We ran PET-OMat-S (machine-learned potential) on B2 TaMo and found that its cell volume per atom is 17 Å³/atom.